HfSnSi2O8 (space group Immm)
functional: DFT (PBEsol)
CBM effective mass: 0.35 mₑ

ordered Mg0.5Cd0.25Zn0.25O (space group Cm), gallium on the cadmium site (site 2 of 2), 1 in 4
functional: r²SCAN+D3(BJ)-ATM+SOC
remark: doubtful: it includes the strain energy of another functional's geometry
substitution energy E_sub: -0.16 eV

Fe3Cu (space group Pm-3m)
functional: DFT (PBEsol)
E_f: 0.14 eV per atom

trigonal Se, iodine at a substitutional site, 1 in 27
functional: r²SCAN+rVV10
remark: doubtful: it includes the strain energy of another functional's geometry
substitution energy E_sub: 0.75 eV

ordered Mg0.25Cd0.25Zn0.5Se0.25Te0.75 (space group Pm)
functional: DFT (PBE)
calculated energy band gap: 0.89 eV

ordered CdS0.5Se0.5 (space group P3m1)
functional: DFT (PBEsol)
calculated energy band gap: 0.63 eV

Bi2S3 (space group C2/m)
functional: SevenNet-l3i5+D3(BJ) (machine-learned potential)
compression modulus: 37 GPa
experiment: Bi2S3 (Pnma): bulk modulus 36.6 GPa

trigonal In2S3 (space group P-3m1), sheet, 1 layer
functional: vdW-DF-cx
electron affinity: 5.91 eV